YbOs$_{3}$PtSb$_{12}$ (R-3, no. 148) by HSE06 => calculated least direct gap 0.65 eV
Ca$_{3}$Lu$_{2}$Ta$_{2}$Mo$_{3}$O$_{20}$ (P2/c, no. 13) by HSE06 => calculated band gap 4.8 eV
SrPbSe$_{2}$ (I4$_{1}$/amd, no. 141) by r2SCAN+rVV10 => energy above competing phases 7 meV/atom
Rh$_{2}$Te (001) surface (I4/mmm, no. 139) by r2SCAN => surface energy 0.7 J/m2
Na$_{6}$Cu$_{3}$Ti$_{2}$GeO$_{12}$ (C2/m, no. 12) by HSE06, on the structure from r2SCAN, of the electrons alone, at long wavelengths => refractive index 1.965, birefringence 0.400
Na$_{3}$WSb$_{3}$Te$_{2}$O$_{18}$ (P3, no. 143) by r2SCAN+rVV10 => bulk modulus 120 GPa
Ti2CdC (P63/mmc) by PBEsol => shear modulus 65 GPa, Young's modulus 166 GPa
B2O3 (Imm2), temperature: 300 by Boltzmann equation in r2SCAN => mean lattice thermal conductivity in r2SCAN at 300 K 140.4 W/(m K), lattice thermal conductivity in its worst direction at 300 K by the Boltzmann equation in r2SCAN 100.52 W/(m K), ratio of the best direction's lattice thermal conductivity to the worst's at 300 K by the Boltzmann equation in r2SCAN 1.98, mean width of the phonons, as a share of their frequency, at 300 K by the Boltzmann equation in r2SCAN 0.38 %, share of the lattice thermal conductivity that is tunnelling between modes at 300 K by the Boltzmann equation in r2SCAN 0.20 % [lab value: B2O3 (amorphous): thermal conductivity 0.52 W/(m K) (298 K, hot-wire)]